Q: What does r²SCAN ΔSCF on r²SCAN+rVV10 geometries give for a surface Zn atom (bonded to 2 F and O, and to C of the adsorbate; 1.2 Å below the adsorbate-free surface's top heavy atom) beside reacted AlMe2Cl (split into C2H6Al (on F, O and Zn) and Cl (on Zn)) on wurtzite ZnO(10-10) fluorinated to 11.9 F/nm² (coverage 0.75 × 10¹⁴ cm⁻²) (remark: its lab check passed, but had no case like this; the surface is metastable, as it has a lower form; other products may be lower)?
A: The Zn 2p3/2 chemical shift referenced to the substrate's own Zn 2p3/2 line is 0.38 eV, the initial-state contribution to the Zn 2p3/2 core-level shift relative to the substrate peak is -0.22 eV and the Zn 2p3/2 final-state shift vs. the substrate line is 0.60 eV.